| Compound | Space group | Functional | Total magnetic moment per atom [Bohr magnetons per atom] |
|---|---|---|---|
| NaCu3Ru4O12 | Im-3 | r²SCAN | 0.3 |
| Y₃O | P6₃22 | r²SCAN | 0.0 |
| KPuVBr₆ | P3̄1c | r²SCAN+U | 0.9 |
| Sr3WN3 | Cmcm | r²SCAN | 0.1 |
| LiAlCr4Te8 | F-43m | r²SCAN+rVV10 | 0.9 |
| CoNiRhIr | R3m | r²SCAN | 0.0 |
| Cr5Mn4 | I4/mmm | r²SCAN | 0.0 |
| IrSe₂Br₁₂ | C2/m | r²SCAN+rVV10 | 0.1 |
| CeMgPdSi₂ | I4̄m2 | r²SCAN | 0.0 |
| Ca₂Ni₃PtGe₄ | P4̄m2 | r²SCAN | 0.1 |
| Ni₃Cu | P6̄m2 | r²SCAN | 0.0 |
| Sc₂Co₃Al | R3̄m | r²SCAN | 0.0 |